Within a photovoltaic cell's simulation (drift-diffusion, with HSE06's gap and AMSET on r2SCAN's bands), Tl2ThTe3 (C2/m) is found to have a power conversion efficiency under 520 nm laser illumination of 38.0 %, a FF under 520 nm laser irradiation of 83 %, a short-circuit current per unit incident power under 520 nm laser illumination of 409 mA/W and an open-circuit photovoltage under laser excitation at 520 nm of 1.12 V.
PtGeSe (Pca21) was studied in a photovoltaic cell's simulation (drift-diffusion, with HSE06's gap and AMSET on r2SCAN's bands), where its power conversion efficiency under 520 nm laser illumination equals 17.8 %, its FF under 520 nm laser irradiation equals 75 %, its short-circuit current per unit incident power under 520 nm laser illumination equals 419 mA/W and its open-circuit photovoltage under laser excitation at 520 nm equals 0.57 V.
stannite Cu2ZnSiTe4 (I-42m) was studied in a photovoltaic cell's simulation (drift-diffusion, with HSE06's gap and AMSET on r2SCAN's bands), where its power conversion efficiency under 520 nm laser illumination equals 16.2 %, its FF under 520 nm laser irradiation equals 74 % and its open-circuit photovoltage under laser excitation at 520 nm equals 0.54 V.
Within a photovoltaic cell's simulation (drift-diffusion, with HSE06's gap and AMSET on r2SCAN's bands), Cu2CdSiS4 (Pmn2_1) is found to have a power conversion efficiency under 520 nm laser illumination of 21.9 %, a FF under 520 nm laser irradiation of 49 %, a short-circuit current per unit incident power under 520 nm laser illumination of 247 mA/W and an open-circuit photovoltage under laser excitation at 520 nm of 1.80 V.